DFT results

With DFT-r2SCAN, we obtain for HfTaBeSi in P2_1/m a volume of 15.0 Å³ per atom. Calculations on ErPdSb in F-43m with r2SCAN+rVV10 yield a density of 9.61 g/cm³ and an energy above competing phases of -155 meV/atom. Calculations on the (111) surface of L12 Fe3Ni in Pm-3m with DFT-r2SCAN yield a surface energy of 2.31 J/m². With DFT-r2SCAN, we obtain for LiCu2 in Fd-3m a density of 5.57 g/cm³, an energy above competing phases of -13 meV/atom, a cohesive energy of 3.16 eV/atom and a states at Fermi level of 0.32 per eV per atom.